- La5Se4S4 (space group I-4): r2SCAN+rVV10 calculated density 5.42 g/cc, signed distance to the hull of all other phases (positive above) 108 meV atom⁻¹, atomization energy per atom 5.68 eV atom⁻¹, N(E_F) 0.44 per eV per atom